Calculated properties

Task: estimate the HSE06-D3(BJ)//r2SCAN+rVV10 result for the reaction BCl3(g) → BCl2* + Cl* (dissociative adsorption) at the two atoms of one dimer (bare Ge and bare Ge) on otherwise Cl-saturated Ge(001)(2×1) (slab model with a 2.56 nm² lateral cell) (remark: not checked against measurements).
Answer: adsorption energy before reaction, E(adsorbed) − E(separated) -0.64 eV and E(product) − E(separated reactants) -1.28 eV

Q: What does HSE give for a Si dangling bond (backed by three Si, a centre of the Pb family) with added H near the interface of HfO₂/SiO₂/Si(110) (at a depth of 0.9 Å in Si, measured from interface 1 between its upper (110) face and SiO₂) (remark: one site in one model; a lower structure may be missing; this method missed its lab check)?
A: The energy released on trapping interstitial hydrogen from 6.5 Å inside the silicon (positive if bound, Fermi energy at the silicon valence band top) is 1.27 eV, the H binding energy referenced to an interstitial site 6.5 Å inside the Si (Fermi level at the center of the Si bandgap, positive if favorable) is 2.15 eV and the binding energy relative to interstitial H at a depth of 6.5 Å in the Si (positive if bound) with the Fermi level at the Si conduction band minimum is 2.03 eV.

Task: estimate the G0W0@ωB97X-D3(BJ)//ωB97X-D3(BJ) result for gaseous FeOBr (name: bromooxoiron) (remark: not checked against measurements).
Answer: ionisation energy of occupied level 13, counted from the highest, degenerate levels grouped 27.4 eV and ionisation energy of occupied level 14, counted from the highest, degenerate levels grouped 29.4 eV

Task: estimate the GGA-PBEsol result for the band of the symmetric Ge-H stretch of GeH3 bonded to Ge (one mode per cell) at the reacting site after the step GeH4(g) → GeH3* + H* (at two bonded surface atoms (bare Ge and bare Ge)) on H-terminated Si(110) (apart from the reaction site) (computational cell 1.3 nm² in area) (remark: the product may have lower forms).
Answer: harmonic vibrational frequency 2052 cm-1

Task: estimate the ωB97X-D3(BJ) result for the gas-phase ligand exchange between Ni(acac)2 and SiH₂I₂ yielding Ni(acac)I and SiH₂IOC(CH₃)(CHC(CH₃)(O)) (acac: acetylacetonate) (remark: a ground state's spin is unsure).
Answer: ΔS of reaction at 1 bar and 298 K 12.6 J/(mol K) and ΔZPE of reaction 3.7 kJ mol⁻¹

Task: estimate the PBEsol on rescaled r2SCAN geometries result for one C atom captured by the Si monovacancy in pentatitanium trisilicide [No. 193] (C at a site neighboring 6 Ti) (remark: not checked against measurements).
Answer: binding energy of interstitial carbon to the vacancy excluding ZPE (positive for attraction) 0.23 eV and Eb(C–vacancy) for interstitial C (positive = bound, incl. r²SCAN ZPE) 0.23 eV

Q: What does r²SCAN give for cleavage through a sheet of Sc on Mo sites in the (001) plane of MoSi2 [I4/mmm] (C11b structure, 2.44 Sc per nm² or 1 per 4 primitive cells of the plane, neutral cell, cut between atomic planes 1.33 Å apart, with Si outermost on both sides, with Sc on the relaxed surface after cleaving)?
A: The partial charge on scandium from Bader analysis is 1.45 e, the minimum Sc-Si distance is 2.615 Å and the z(Sc) − z(topmost host atom) is -0.71 Å.

Q: What does GGA-PBEsol give for Mg,Ta-codoped polar orthorhombic HfO₂ (Pca2₁) with 6.25% Mg and 12.5% Ta on the cation sites (0 GPa, one Hf₂₆Ta₄Mg₂O₆₄ quasirandom supercell, spatially uniform +P to −P switching, cross-plane oxygen motion through Pbcm) (remark: not checked against measurements)?
A: The energy barrier to polarisation reversal, ΔEb is 168.4 meV per formula unit, the E_reversed − E_initial (dopants fixed in place) is 3.8 meV per formula unit and the Psp (half the switching charge along c) is 69.8 μC/cm2.

Q: What does r2SCAN-D4/SMD//B3LYP-D4 give for the aqueous cleavage of the Si-C bond of SiH-CH2 at a corner of the cage Si4(CH2)6, whose other corners bear H (a cluster model of SiC) by water (extra explicit H2O: 3, medium: pure water, mechanism: associative) (remark: this method missed its lab check)?
A: The activation free energy at 25 °C (largest rise from the reactants or any earlier minimum) is 208.7 kJ mol⁻¹ and the log10 of the reaction rate per bond in 1/s from the Eyring equation for pure water at 25 °C is -23.8.

Task: estimate the BEEF-vdW on rescaled rev-vdW-DF2 geometries result for a layer of atomic N on the (101̄0) facet of Ru (N coverage of 4.3 atoms/nm²) (remark: the same calculation in rev-vdW-DF2 missed its lab check on pure metals).
Answer: mean adsorption energy per N atom, N taken from gaseous NH₃ minus 3/2 H₂, negative if exothermic 0.31 eV

Q: What does LAK on r2SCAN geometries give for an H atom (neighbours Zn at 1.63 Å (which has 3 O), Zn at 1.73 Å (3 O); nearest O at 2.48 and 2.64 Å) at an O vacancy holding one H (charge +1; as H on metal; the missing O was bonded to 2 In and 2 Zn; nearest metals Zn at 1.9 Å, Zn at 2.0 Å, In at 2.2 Å, In at 2.4 Å and Ga at 3.3 Å) in amorphous multicomponent oxide with In, Ga and Zn cations in a mole ratio of 5:1:3 (remark: such values missed their lab check, which had only other elements; a learned potential made the glass)?
A: The NQCC C_Q for ²H is 0.063 MHz and the EFG asymmetry parameter η is 0.39.

Q: What does r2SCAN+rVV10 give for Gd,F-codoped polar orthorhombic HfO₂ (Pca2₁) with Gd on 12.5% of cation sites and F on 6.25% of anion sites (zero external stress, single Hf₂₈Gd₄O₆₀F₄ SQS cell, concerted ferroelectric switching via tetragonal geometry)?
A: The average displacement of the anions with respect to the cations is 0.557 Å and the mean effective charge of an anion over its switching displacement is -1.83 e.